Simulation summary

With PET-OMat-S+D3(BJ) (machine-learned potential), we obtain for TiZrS2Se2 (P3m1) a shear modulus (Hill average) of 27.18 GPa, a Young's modulus (Hill average) of 66.57 GPa, an elastic constant C11 of 115.9 GPa, an elastic constant C12 of 28.14 GPa, an elastic constant C13 of 14.23 GPa and an elastic constant C33 of 50.65 GPa.
With SevenNet-l3i5 (machine-learned potential), we obtain for Cu2Mn2AsBi (P4mm) a shear modulus (Hill average) of 25.10 GPa, a Young's modulus (Hill average) of 65.02 GPa, an elastic constant C11 of 92.96 GPa, an elastic constant C12 of 38.62 GPa, an elastic constant C13 of 28.20 GPa and an elastic constant C33 of 100.4 GPa.